Calculated properties

Crystal & Case & Theory & Remark & Removal energy at the easiest site found, with any ligands taken from the surface [eV] \\
\hline
initially clean Cu(110) after adsorption of 11.2 F atoms per nm² & removal of one surface atom as CuF(g), 0.72 nm² surface cell & rev-vdW-DF2//r²SCAN+rVV10 & not checked against measurements; a rebuilt layer, which a real surface needn't reach; an upper bound & 2.91 \\
H-terminated Si(111) surface, one H atop each top Si atom, after I substitution of 7.8 H nm⁻² & removal of one surface atom as SiI4(g), 1.15 nm² surface cell & HSE06//r²SCAN+rVV10 & not checked against measurements; an upper bound & 4.91 \\